Calculated properties

r2SCAN+rVV10 predicts that monolayer antimonene on Ir(110) (remark: the sheet didn't stay whole) has a shift of the vacuum level caused by the 2D overlayer of -0.775 eV.
r2SCAN+rVV10 predicts that single-layer BiOI contacted by TaSe₂ has a shift of the vacuum level caused by the 2D overlayer of -0.096 eV.
r2SCAN+rVV10 predicts that single-layer WS₂ contacted by Cu(110) has a shift of the vacuum level caused by the 2D overlayer of -0.048 eV.
r2SCAN+rVV10 predicts that single-layer SnSe₂ contacted by NiSi₂(111) has a shift of the vacuum level caused by the 2D overlayer of 0.327 eV.
r2SCAN+rVV10 gives single-layer WSe₂ contacted by Mg(101̄0) a shift of the vacuum level caused by the 2D overlayer of 0.379 eV.
r2SCAN+rVV10 predicts that single-layer BiOBr contacted by Ag(100) has a shift of the vacuum level caused by the 2D overlayer of 0.099 eV.
r2SCAN+rVV10 predicts that single-layer arsenene contacted by Al(110) has a shift of the vacuum level caused by the 2D overlayer of 0.159 eV.
r2SCAN+rVV10 gives single-layer BiOI contacted by Cu(110) a shift of the vacuum level caused by the 2D overlayer of -0.338 eV.